[DFT (r2SCAN)] monoclinic CsRbOsO2F4 in Cm, no. 8, +1.5% biaxial strain in the (001) plane: volume = 18 Å³ per atom